According to r2SCAN with half a core hole, an O atom (neighbours Ga at 1.83 Å (which has 4 O), Ga at 1.87 Å (5 O), In at 2.22 Å (5 O); 3.32 Å from the defect) at an O vacancy (charge 0; the missing O was bonded to 2 In and 1 Zn; nearest metals In at 1.8 Å, In at 1.9 Å, Zn at 2.0 Å, Ga at 3.0 Å and Zn at 3.4 Å) in amorphous InGaZnO4 cooled from the melt at 3 K/ps (smeared by 1 eV, energy axis anchored to the peak position measured for ZnO) (remark: such values missed their lab check; a learned potential made the glass) has an onset of the O K-edge absorption (where the cross-section reaches 0.25 Mb) of 531.53 eV, a centroid of the O K-edge absorption (over 528 to 548 eV) of 539.35 eV, a peak energy of the O K-edge absorption (1st of 3 peaks) of 535.2 eV, a peak energy of the O K-edge absorption (2nd of 3 peaks) of 538.7 eV and a peak energy of the O K-edge absorption (3rd of 3 peaks) of 545.7 eV.